Computed values

Compound, Symmetry, Method, Mean atomic volume [A^3/atom]
Al5 Ni3 Pt2, P2/m, DFT (r2SCAN), 12.8
Cd3 Hg4 S1 Te6, Cm, Stillinger-Weber (force field), 32.4
Zn2CdHgTe4, I-42m, SevenNet-0+D3(BJ) (machine-learned potential), 31.4
Bi2 La1 Pd1, P4/nmm, PET-OMat-S (machine-learned potential), 27.7
Cl4 F2 K1 Re1, I4/mmm, SevenNet-0 (machine-learned potential), 35.0
Ir1 O4 Ta1, C2/m, r2SCAN+D3(BJ)-ATM, 13.2
Ge1 S4 Se4 Sn3, P1, SevenNet-l3i5+D3(BJ) (machine-learned potential), 27.1
Ag4 Si1 Te6 Ti1, Cm, DFT (r2SCAN), 30.9